Formula; Symmetry; System; Theory; Surface energy [J/m2]
Fe6GaAl5; Cmmm; (100) surface; r2SCAN meta-GGA; 1.84
MgCdZn₂Te₄ (102); I4̄; -; r2SCAN meta-GGA; 0.32